Computed values

Calculations on anti-CdCl2-type Cs2O (R-3m) (-2.4% biaxial strain in the (0001) plane) with PBE yield a mean electron effective mass of 0.46 m_e.